DFT results

Task: estimate the r2SCAN+rVV10 result for K3SbO3 in R3m.
Answer: energy of formation -1.55 eV per atom